Simulation summary

According to r2SCAN, tetragonal Y2Pd3AuSi4 (yttrium palladium gold silicide) (P-4m2) has a mean Bader charge (Y) of 1.77 e, a mean Bader charge (Pd) of -0.81 e, a mean Bader charge (Au) of -1.07 e and a mean Bader charge (Si) of -0.01 e. According to r2SCAN, La4NiGe (C2/c) has a mean Bader charge (La) of 0.83 e, a mean Bader charge (Ni) of -1.44 e and a mean Bader charge (Ge) of -1.88 e. According to r2SCAN, La11Pd4Ag9 (Cmmm) has a mean Bader charge (La) of 1.33 e, a mean Bader charge (Pd) of -1.25 e and a mean Bader charge (Ag) of -1.08 e. According to r2SCAN, AgGaAl2 (R-3m) has a mean Bader charge (Ag) of -0.84 e, a mean Bader charge (Ga) of -0.84 e and a mean Bader charge (Al) of 0.84 e. At the r2SCAN level, BiScIn2O6 (R3) shows a mean Bader charge (Bi) of 1.94 e, a mean Bader charge (Sc) of 2.12 e, a mean Bader charge (In) of 1.94 e and a mean Bader charge (O) of -1.32 e. According to r2SCAN, Ni4CBi2 (I4/mmm) has a mean Bader charge (Ni) of 0.15 e, a mean Bader charge (C) of -1.01 e and a mean Bader charge (Bi) of 0.21 e. According to r²SCAN+rVV10, monoclinic C10H16Cl5Cu3N4Se2 (C2/c) has a mean Bader charge (N) of -1.32 e, a mean Bader charge (H) of 0.10 e, a mean Bader charge (Cu) of 0.63 e, a mean Bader charge (C) of 0.46 e, a mean Bader charge (Se) of 0.23 e and a mean Bader charge (Cl) of -0.66 e. At the r2SCAN level, orthorhombic Hf-Ir-In compound Hf5Ir2In4 (Pbam) shows a mean Bader charge (Hf) of 1.32 e, a mean Bader charge (Ir) of -2.15 e and a mean Bader charge (In) of -0.58 e. At the r2SCAN level, Li7Sr2CuN4 (Imm2) shows a mean Bader charge (Li) of 0.85 e, a mean Bader charge (Sr) of 1.37 e, a mean Bader charge (Cu) of 0.13 e and a mean Bader charge (N) of -2.20 e. According to r²SCAN+U, NiNbO4 (I41md) has a mean Bader charge (Ni) of 1.52 e, a mean Bader charge (Nb) of 2.90 e and a mean Bader charge (O) of -1.10 e. According to r2SCAN, Ni2Sn5 (C2/c) has a mean Bader charge (Ni) of -0.49 e and a mean Bader charge (Sn) of 0.19 e. According to r2SCAN, tetragonal Sr-Pd-Ga-Sn compound Sr2Pd3GaSn4 (P-4m2) has a mean Bader charge (Sr) of 1.41 e, a mean Bader charge (Pd) of -0.93 e, a mean Bader charge (Ga) of -0.12 e and a mean Bader charge (Sn) of 0.02 e.